[Boltzmann equation in r²SCAN] Ge4Se in Immm, temperature: 300: average frequency-normalised phonon broadening at room temperature at the r2SCAN level = 0.6 %, fraction of the phonon thermal conductivity carried by interband tunneling at room temperature (r2SCAN BTE) = 1.50 %
[Boltzmann equation in r²SCAN] Al₂La₄O₉ in P2₁/c, monoclinic, temperature: 300: average frequency-normalised phonon broadening at room temperature at the r2SCAN level = 3.2 %, wave-like tunneling fraction of the lattice thermal conductivity at room temperature calculated with r2SCAN = 25 %
[Boltzmann equation in r²SCAN] Al₄Ga₃Ag₂TlS₁₂ in P2₁, monoclinic, temperature: 300: average frequency-normalised phonon broadening at room temperature at the r2SCAN level = 2.8 %, wave-like tunneling fraction of the lattice thermal conductivity at room temperature calculated with r2SCAN = 38 %
[Boltzmann equation in r²SCAN] vaterite lutetium orthoborate in C2/c, monoclinic, temperature: 300: average frequency-normalised phonon broadening at room temperature at the r2SCAN level = 2.6 %
[Boltzmann equation in r²SCAN] trilithium niobate (Li₃NbO₄) in I-43m, cubic: average frequency-normalised phonon broadening at room temperature at the r2SCAN level = 3.8 %
[Boltzmann equation in r²SCAN] PtZnO₂ in P-4m2, tetragonal, temperature: 300: average frequency-normalised phonon broadening at room temperature at the r2SCAN level = 0.6 %, fraction of the phonon thermal conductivity carried by interband tunneling at room temperature (r2SCAN BTE) = 0.35 %
[Boltzmann equation in r²SCAN] ordered KSn₀.₅Si₁.₅As₃ in C2/c, monoclinic, temperature: 300: average frequency-normalised phonon broadening at room temperature at the r2SCAN level = 9.6 %
[Boltzmann equation in r²SCAN] Ba3NiC6 in P63/m, temperature: 300: average frequency-normalised phonon broadening at room temperature at the r2SCAN level = 30.4 %
[Boltzmann equation in r²SCAN] distrontium silicate (Sr₂SiO₄) in Pna2₁, orthorhombic, temperature: 300: average frequency-normalised phonon broadening at room temperature at the r2SCAN level = 5.2 %, fraction of the phonon thermal conductivity carried by interband tunneling at room temperature (r2SCAN BTE) = 54.00 %
[Boltzmann equation in r²SCAN] SiO2 in P21, temperature: 300: average frequency-normalised phonon broadening at room temperature at the r2SCAN level = 10.0 %
[Boltzmann equation in r²SCAN] ordered K₀.₇₅Na₀.₂₅GaO₂ in Pca2₁, orthorhombic, temperature: 300: average frequency-normalised phonon broadening at room temperature at the r2SCAN level = 5.7 %
[Boltzmann equation in r²SCAN] Nb₂Ta₂Ca₃O₈F₂ in P2₁/m, monoclinic, temperature: 300: average frequency-normalised phonon broadening at room temperature at the r2SCAN level = 0.8 %, fraction of the phonon thermal conductivity carried by interband tunneling at room temperature (r2SCAN BTE) = 7.37 %
[Boltzmann equation in r²SCAN] Mn₂ErH₆ in F-43m, cubic, temperature: 300: average frequency-normalised phonon broadening at room temperature at the r2SCAN level = 25.0 %
[Boltzmann equation in r²SCAN] CuRbGeS₃ in P4cc, tetragonal, temperature: 300: average frequency-normalised phonon broadening at room temperature at the r2SCAN level = 3.3 %, wave-like tunneling fraction of the lattice thermal conductivity at room temperature calculated with r2SCAN = 37 %
[Boltzmann equation in r²SCAN] Tl2GaGe2Si2BO12 in C2/c: average frequency-normalised phonon broadening at room temperature at the r2SCAN level = 8.6 %
[Boltzmann equation in r²SCAN] CuFeSe2 in P-4m2, temperature: 300: average frequency-normalised phonon broadening at room temperature at the r2SCAN level = 2.0 %, fraction of the phonon thermal conductivity carried by interband tunneling at room temperature (r2SCAN BTE) = 1.00 %